Within r2SCAN, In9Ni2Ca [P6/mmm] is found to have an atomic volume of 23.3 Å3/atom.
Within r2SCAN, Ir2TaTiY [I-4m2] is found to have an atomic volume of 19.8 Å3/atom.